Simulation summary

HgPbSe2 (space group P4/mmm) (keeping the HgPbS2 lattice) was studied in r²SCAN, where its density of states within about 0.2 eV of the Fermi energy equals 0.203 states/eV per atom and its mean magnitude of the group velocity on the Fermi surface equals 8.496 10⁵ m/s.